DFT results

Calculations on SrYRh2Zn in Imm2 with r2SCAN yield an average volume per atom of 21.0 Å³/atom.
Calculations on AcGaS3 in C2/m with r2SCAN+rVV10 yield a distance to the convex hull of 2 meV/atom, an energy of cohesion of 4.91 eV per atom, a ρ_calc of 5.34 g/cm^3 and a heat of formation with spin-orbit effects included of -1.689 eV per atom.
Calculations on C13H13F3O3S in Cc with r2SCAN+rVV10 yield a shortest C–H distance of 1.08 Å, a shortest C–O distance of 1.22 Å, a nearest-neighbour C–C distance of 1.34 Å, a shortest C–F distance of 1.34 Å and a shortest C–S distance of 1.71 Å.
With r2SCAN, we obtain for Na2BaPu2O7 in I4/mmm an electron DOS effective mass of 26 m₀, a 300 K effective density of conduction-band states N_C of 3.4e+21 per cm³, an E(next same-spin CB) − E(lowest CB) of 0.00 eV, an effective mass (holes) of 3.8 m₀, a valence-band density-of-states effective mass of 4.5 m₀ and an effective density of states at the valence band edge at room temperature of 2.4e+20 per cm³.
Calculations on AuAsO4 in Cc with r2SCAN+SOC yield a valence-band spin splitting of 85 meV and a CB spin splitting of 4 meV.
Calculations on CaLa2IrO6 in P21/c with r2SCAN yield a C44 of 58.1 GPa, a C55 of 36.4 GPa, a C66 of 82.1 GPa, a C15 of -1.4 GPa, a C25 of 6.0 GPa and a C35 of -3.4 GPa.
With r2SCAN, we obtain for LiSmCu2P2 in P-3m1 an avg. Bader charge (Li) of 0.86 e, an avg. Bader charge (Sm) of 1.66 e, an avg. Bader charge (Cu) of 0.05 e and an avg. Bader charge (P) of -1.31 e.
Calculations on In2UBr2Cl4 in C2/m with r2SCAN+U yield a distance to the convex hull of 79 meV/atom and a ρ_calc of 4.07 g/cm^3.
Calculations on VAlGe in Fdd2 with r2SCAN yield a logarithmic derivative of the magnetic moment with respect to volume of 7.38 and an inverse volume compressibility of 116 GPa.
Calculations on MgV2O2(BO3) in Pbam with HSE06 yield a largest sphere-integrated V moment magnitude of 2.14 μB.
Calculations on KBaAsS4 in P21/m with r2SCAN+rVV10 yield a number of electrons in occupied 3p states per K atom of 6.0, an occupied K 3p band centre relative to the VBM of -12.88 eV, a number of electrons in occupied 5p states per Ba atom of 6.0, an occupied Ba 5p band centre relative to the VBM of -11.76 eV, a number of electrons in occupied 4s states per As atom of 1.4 and an occupied As 4s band centre relative to the VBM of -12.83 eV.
With r2SCAN, we obtain for Li3Sc2TiS6 in C2/m a total magnetic moment per atom of 0.00 μ_B/atom.